PBEsol gives Pd3Ge4 (palladium germanide) (space group R-3m, #166) a net spin moment of 0.00 μB/atom.